crystal & case & method & remark & average high-frequency dielectric constant ε$_∞$ \\
\hline
monoclinic (P21/c) HfO2 & stress-free & DFT (LDA) & not checked against measurements & 4.98 \\